{"formula": "Sc₃PtNa₃O₈", "sg": "R3̄m, rhombohedral", "xc": "r2SCAN+SOC", "VB spin splitting [meV]": 0.00, "spin-splitting parameter α of the valence band [eV Å]": 0.00, "conduction-band spin splitting [meV]": 0.00, "spin-splitting coefficient α for conduction electrons [eV Å]": 0.00}
{"formula": "CdCs₂I₃Br", "sg": "Immm, orthorhombic", "xc": "r2SCAN+rVV10", "electron effective mass m* [m_e]": 0.48}
{"formula": "Ca₄SiSb", "sg": "P4/mmm, tetragonal", "xc": "r²SCAN", "bulk elastic modulus [GPa]": 39}
{"formula": "In₄AuZr₅", "sg": "P4/mmm, tetragonal", "xc": "r²SCAN", "resistivity–mean free path product along the worst axis [×10⁻¹⁶ Ω m²]": 33.3}
{"formula": "GaMgBiS₄", "sg": "Imma, orthorhombic", "xc": "r²SCAN", "elastic stiffness constant C11 [GPa]": 118, "elastic stiffness constant C12 [GPa]": 43.2, "elastic stiffness constant C13 [GPa]": 52.9, "elastic stiffness constant C22 [GPa]": 120, "elastic stiffness constant C23 [GPa]": 57.3, "elastic stiffness constant C33 [GPa]": 110}
{"formula": "C₁₆H₁₄N₄O₆", "sg": "C2/c, monoclinic", "xc": "HSE", "calculated minimum direct band gap [eV]": 2.41, "calculated band gap in the presence of spin-orbit coupling [eV]": 2.34}
{"formula": "Mg3Co2Ga", "sg": "Fd-3m", "xc": "r²SCAN", "Co-3d N(EF) per eV per Co atom": 0.79, "Ga-4s N(EF) per eV per Ga atom": 0.045, "Ga-4p N(EF) per eV per Ga atom": 0.24}
{"formula": "TaTiC", "sg": "P3m1, trigonal", "xc": "r²SCAN", "magnitude of CQ(Ta) [MHz]": 276, "Ta NQR frequency ν_NQR (highest line) [MHz]": 59.1, "EFG tensor eigenvalue Vzz for C [×10²¹ V/m²]": 0.13, "EFG asymmetry parameter η at the C site": 0.00}
{"formula": "KHg2InBr8", "sg": "P-1", "xc": "r2SCAN+rVV10", "formation enthalpy [eV/atom]": -0.91}
{"formula": "NiGd₂BaO₅", "sg": "Immm, orthorhombic", "xc": "r2SCAN+U", "electron occupation of the 5p subshell per barium atom": 5.9, "Ba 5p-band center vs. VBM (occupied states) [eV]": -11.86, "electron occupation of the 5d subshell per gadolinium atom": 1.3, "Gd 5d-band center vs. VBM (occupied states) [eV]": -2.97, "electron occupation of the 4f subshell per gadolinium atom": 7.1, "Gd 4f-band center vs. VBM (occupied states) [eV]": -2.85}
{"formula": "C₁₁H₁₅N₃O₆S", "sg": "P2₁, monoclinic", "xc": "r2SCAN+rVV10", "electron occupation of the 2p subshell per nitrogen atom": 3.7, "N 2p-band center vs. VBM (occupied states) [eV]": -5.35, "electron occupation of the 3p subshell per sulfur atom": 1.7, "S 3p-band center vs. VBM (occupied states) [eV]": -7.31}
{"formula": "TaCrO₄", "sg": "Pbcn, orthorhombic", "xc": "r2SCAN+U", "formation enthalpy [eV/atom]": -2.79}
{"formula": "half-Heusler PtLuSb", "sg": "F4̄3m, cubic", "xc": "r²SCAN", "Lu–Pt nearest-neighbor distance [angstrom]": 2.81, "Pt–Sb nearest-neighbor distance [angstrom]": 2.81}
{"formula": "MoAg₂O₄", "sg": "Fd3̄m, cubic", "xc": "r²SCAN", "modulus of rigidity [GPa]": 11.2, "Young's modulus E [GPa]": 32.3, "Poisson ratio": 0.44, "density [g cm⁻³]": 6.21, "incompressibility K [GPa]": 84.5, "universal elastic anisotropy index": 0.16, "experiment": "density 6.18 g/cm³ (cubic, 298 K)"}
{"formula": "BeNaKH₄", "sg": "P6₃, hexagonal", "xc": "r²SCAN", "electron effective mass m* [m_e]": 1.00}
{"formula": "Zn₆MnZr₂", "sg": "P3̄m1, trigonal", "xc": "r²SCAN", "largest spin magnetic moment in an atom-centered sphere [μ_B]": 3.55}
{"formula": "MgSrBaP₂", "sg": "Cmc2₁, orthorhombic", "xc": "r2SCAN+rVV10", "energy separation ΔE to the next valence band [eV]": 0.00}
{"formula": "In₁₀Pb₆S₂₁", "sg": "C2/m, monoclinic", "xc": "r²SCAN", "calculated VBM–CBM gap [eV]": 1.35}
{"formula": "CsSbS6", "sg": "P21/c", "xc": "r2SCAN+rVV10", "elastic stiffness constant C46 [GPa]": 0.7}
{"formula": "scheelite CrCaO₄", "xc": "r2SCAN shifted to the HSE06 gap", "ordinary-ray index of refraction at a wavelength of 589 nm": 2.29, "c-axis refractive index at 589 nm": 2.22}
{"formula": "Nb₂AuTe₄", "sg": "P3m1, trigonal", "xc": "r2SCAN+rVV10", "bulk elastic modulus [GPa]": 48}
{"formula": "TaRu", "sg": "Pmma", "xc": "r²SCAN", "reflectance (λ = 450 nm) [%]": 55, "reflectance (λ = 550 nm) [%]": 53, "reflectance (λ = 633 nm) [%]": 56, "reflectance (λ = 650 nm) [%]": 57}
{"formula": "Cr₂MnLi₃Se₆", "sg": "C2/m, monoclinic", "xc": "r²SCAN", "magnetic moment per atom [μB per atom]": 0.83}
{"formula": "TaTiB₂", "sg": "Amm2, orthorhombic", "xc": "r²SCAN", "magnitude of CQ(Ta) [MHz]": 678, "Ta NQR frequency ν_NQR (highest line) [MHz]": 131}
{"formula": "AuCu₂GeSe₄", "sg": "I4̄2m, tetragonal", "xc": "r²SCAN", "interband ε2 averaged over 800–2500 nm": 7.8}
{"formula": "CaLaSn2", "sg": "Amm2", "xc": "r²SCAN", "electron occupation of the 5d subshell per lanthanum atom": 2.3, "band center ε_5d − EF of occupied La states [eV]": -1.84, "electron occupation of the 4f subshell per lanthanum atom": 0.1, "band center ε_4f − EF of occupied La states [eV]": -1.48, "electron occupation of the 5s subshell per tin atom": 1.5, "band center ε_5s − EF of occupied Sn states [eV]": -7.41}
{"formula": "Ga₄Cu₂PdCa", "sg": "R3̄m, rhombohedral", "xc": "r²SCAN", "formation enthalpy [eV/atom]": -0.35}
{"formula": "Ba₅B₃O₉CN", "sg": "C222₁, orthorhombic", "xc": "r²SCAN", "avg. Bader charge (Ba) [e]": 1.61, "avg. Bader charge (B) [e]": 2.38, "avg. Bader charge (C) [e]": 0.73, "avg. Bader charge (O) [e]": -1.60, "avg. Bader charge (N) [e]": -1.58}
{"formula": "Rb3CeF8", "sg": "I4/mmm", "xc": "HSE", "calculated minimum direct band gap [eV]": 0.43}
{"formula": "ScI₃O₉", "sg": "R3̄, rhombohedral", "xc": "r2SCAN+rVV10", "magnitude of CQ(I) [MHz]": 971, "I NQR frequency ν_NQR (highest line) [MHz]": 290}
{"formula": "Pd3Sn4", "sg": "C2/m", "xc": "r²SCAN", "atomic volume [Å^3/atom]": 20.6}
{"formula": "ZrPd15In4", "sg": "P4/mmm", "xc": "r²SCAN", "DOS(EF) [per eV per atom]": 0.59}